First-principles data

crystal  space group  method  ρ_calc [g/cm3]
Pd2Yb  Fd-3m, cubic  r²SCAN  11.82